Al2Ag2Se2TeS in P1 / PBEsol / bulk elastic modulus: 44 GPa
Zn3CdS3Te in P3m1 / PBEsol / bulk elastic modulus: 63 GPa
AlZnY2 in Amm2 / PBEsol / bulk elastic modulus: 63 GPa
Ag2Ni3Co in P2/m / MACE-MPA-0 (machine-learned potential) / bulk elastic modulus: 133 GPa
Zn2Mg2Cs4As3P in Fmm2 / r2SCAN / bulk elastic modulus: 20 GPa
CoIrV in P6_3/mmc / PBEsol / bulk elastic modulus: 305 GPa
VTi2ZrN4 in R3m / PET-OMAD-S (machine-learned potential) / bulk elastic modulus: 269 GPa
Nb2TiSi2C5 in R3m / PBEsol / bulk elastic modulus: 195 GPa
CuScMg in Cmcm / MACE-MPA-0 (machine-learned potential) / bulk elastic modulus: 65 GPa
ScZrRuRh in P4mm / MACE-MPA-0 (machine-learned potential) / bulk elastic modulus: 153 GPa
MgYCuZn in F-43m / HISS / bulk elastic modulus: 65 GPa
zirconium monosilicide in Fm-3m / PET-OMAD-S (machine-learned potential) / bulk elastic modulus: 118 GPa